First-principles data

Q: What does r2SCAN give for the (11-20) surface of Ir2In3 in P-3m1?
A: The E_vac − EF is 4.57 eV.

Q: What does PBEsol give for monoclinic Pd13Al2(010) in C2/m?
A: The E_vac − EF is 4.79 eV.

Q: What does r2SCAN give for the (10-10) surface of Ti6Sn2N in P-3m1?
A: The E_vac − EF is 4.13 eV.

Q: What does r2SCAN give for the (021) surface of GdNiAl2 in Cmcm?
A: The E_vac − EF is 3.44 eV.

Q: What does r2SCAN give for orthorhombic Gd4Mo4O11(010) in Pbam?
A: The E_vac − EF is 2.25 eV.

Q: What does LDA give for orthorhombic V2C(111) in Pbcn?
A: The E_vac − EF is 3.85 eV.

Q: What does r2SCAN give for orthorhombic CaIrSi2(131) in Cmcm?
A: The E_vac − EF is 4.01 eV.

Q: What does r2SCAN give for hexagonal ScCo3Si2(11-21) in P6/mmm (spin-unpolarized)?
A: The E_vac − EF is 4.75 eV.

Task: estimate the r2SCAN result for the (001) surface of ZrTi2Ge in P42/n.
Answer: E_vac − EF 3.77 eV

Task: estimate the r2SCAN result for tetragonal TaW4(210) in I4/m.
Answer: E_vac − EF 4.53 eV

Task: estimate the r2SCAN result for the (101) surface of ZrCoAs in Pnma.
Answer: E_vac − EF 3.41 eV

Task: estimate the r2SCAN result for the (10-12) surface of MgV2Ru3 in P-3m1.
Answer: E_vac − EF 4.64 eV